Simulation summary

1. fluorine-terminated (101) surface of α-cristobalite SiO2 with 4.9 F atoms/nm², surface Si atom (bonded to F and 3 O, and to N of the adsorbate; 1.2 Å below the adsorbate-free surface's top heavy atom) beside intact adsorbed SiMe2(NMe2)2, coverage 0.61 per nm²: r2SCAN on r2SCAN+rVV10 geometries Q_Bader of Si (ground state) 3.23 e, Bader atomic charge q(Si) in the core-hole final state, hole charge counted 3.35 e
2. clean Cu(111), Si atom (bonded to 2 H and 2 C, and to 2 Cu of the surface) of intact adsorbed SiH2Me2, coverage 1.14 per nm²: r2SCAN on r2SCAN+rVV10 geometries Q_Bader of Si (ground state) 2.31 e, Bader atomic charge q(Si) in the core-hole final state, hole charge counted 1.09 e, Bader electrons gained by the adsorbate upon core-hole creation (overestimates the charge transfer) 0.94